Calculations on a Fe_Ga-Si_Ga pair in β-gallium oxide (charge +1, spin 5/2, on the Ga site with 4 O at a mean 1.84 Å and the Ga site with 6 O at a mean 2.00 Å, about Cs symmetry, nucleus: Fe with 6 O at 1.95 to 2.12 Å, part of the defect and with the most spin) with DD-PBE0 on HSE06 geometries (remark: transition-metal guests' couplings missed their lab check; the orbital term is left out, and may be large) yield a ⁵⁷Fe Fermi contact coupling of -21.1 MHz and a ⁵⁷Fe dipolar hyperfine parameter A_dip (A∥ = A_iso + 2A_dip) of -0.07 MHz.